First-principles data

With DFT (r2SCAN), we obtain for interstitial H near the Ge(110)/GeO₂ interface (d = 2.4 Å into Ge from interface 2, 2-fold Ge coordination for q = +1, 1-fold for q = -1) (remark: one site in one model; a metastable level in HSE06; the same calculation in HSE06 missed its lab check) a transition level above valence band of Ge (0/-1) of 0.03 eV.